DFT results

According to hybrid DFT (HSE06), Al3Si [Pm-3m, #221] (remark: doubtful) has a DOS near E_F (about ±0.2 eV) of 0.317 states/eV per atom and an avg. Fermi velocity v_F of 13.11 10⁵ m/s.
At the AM05 level, AlLa2 [P4/mmm, #123] (using the MgLa2 cell parameters) shows a calculated E_g of 0.00 eV.